{"formula": "W", "sg": "Im-3m", "case": "ordered alloy with Ni on 1 of 16 W sites, neutral W15Ni cell of symmetry Pm-3m", "xc": "r2SCAN", "remark": "good to about 1 Å³", "ΔV per Ni atom vs. the undoped host [Å³]": -4.0}